First-principles data

According to HSE06, the boron–vacancy complex (B<sub>Al</sub>–V<sub>Al</sub>) in AlN (charge -2, spin 1/2, about C1 symmetry, nucleus: Al with 4 N at 1.88 to 1.94 Å, 1.94 Å from the atom with the most spin) (remark: the isotropic part lacks core polarization) has an aluminum-27 A-tensor principal value closest to zero of -27.4 MHz, an intermediate-magnitude principal value of the ²⁷Al hyperfine tensor of -29.6 MHz and a ²⁷Al principal hyperfine constant A<sub>ii</sub> (largest in magnitude) of -30.1 MHz.
At the HSE06-D3(BJ)//r2SCAN+rVV10 level, the reaction O-H* + SiHCl3 → O-SiHCl2* + HCl on NH<sub>2</sub>/OH/NH-terminated amorphous Si<sub>2</sub>N<sub>2</sub>O (1.7, 3.4 and 3.4 groups/nm², respectively) (1.18 nm² cell) (remark: not checked against measurements; its edge-sharing tetrahedra may be unusually reactive; one patch of a glass that a learned potential made; the slab has a lower form) shows an overall energy change of reaction from isolated reactants to isolated products of -0.67 eV.
At the r2SCAN + T-matrix and Boltzmann transport level, C on Ge's site in diamond-cubic Ge (space group Fd-3m) (neutral, 1e20 defects/cm³) (remark: this method missed its lab check) shows an average defect scattering rate of 0.5 THz phonons from the force-constant difference alone of 0.0026 ns⁻¹, an average defect scattering rate of 1 THz phonons from the force-constant difference alone of 0.063 ns⁻¹, an average defect scattering rate of 1.5 THz phonons from the force-constant difference alone of 0.69 ns⁻¹, an average defect scattering rate of 2 THz phonons from the force-constant difference alone of 8.4 ns⁻¹, an average defect scattering rate of 3 THz phonons from the force-constant difference alone of 57 ns⁻¹ and an average defect scattering rate of 4 THz phonons from the force-constant difference alone of 40 ns⁻¹.
According to PW6B95-D3(BJ)//ωB97X-D3(BJ), the gas-phase reaction SiCl3(CH2CH2CH3) + cyclo[OSiH2OSiH2] → SiCl2(CH2CH2CH3)(OSiH2OSiH2Cl) (second reactant: a molecular model of a siloxane ring of two Si; surface modeled: silica) (remark: not checked against measurements) has a molar reaction enthalpy Δ<sub>r</sub>H at T = 298 K of -155.0 kJ mol⁻¹.